DFT results

Sr$_{2}$NbN$_{3}$ (space group #15) / HSE06 / calculated E$_{g}$ (direct): 3.428 eV
SiH$_{8}$ (space group #119), pressurized to 0.5 GPa / GW (G0W0@r²SCAN) / calculated E$_{g}$ (direct): 11.16 eV
KScSeTe (space group R3m) / HSE06 / calculated E$_{g}$ (direct): 2.402 eV
InSeS (space group #12) / r2SCAN / calculated E$_{g}$ (direct): 0.913 eV
C$_{4}$H$_{5}$N$_{3}$Se (space group #2), pressurized to 1.5 GPa / HISS / calculated E$_{g}$ (direct): 4.928 eV
CaMgCu$_{2}$As$_{2}$ (space group #164) / HSE06 / calculated E$_{g}$ (direct): 0.909 eV
ZrTiSe$_{2}$H$_{2}$Br$_{2}$ (space group #160) / HSE06+D3 / calculated E$_{g}$ (direct): 2.098 eV
Au2ZnSiS4 (space group Pc) / r²SCANh / calculated E$_{g}$ (direct): 3.184 eV